Calculated properties

In4P3N (#215), +1.6% biaxial (001) strain at constant perpendicular cell length by PBE -> strain energy Es 5.262 meV/atom, mean in-plane stress σ∥ (positive = tensile) 2.266 GPa
gold gallium telluride (AuGaTe2) (#129), +1.5% (001) biaxial strain by MACE-MPA-0 (machine-learned potential) -> strain energy Es 4.160 meV/atom, mean in-plane stress σ∥ (positive = tensile) 1.698 GPa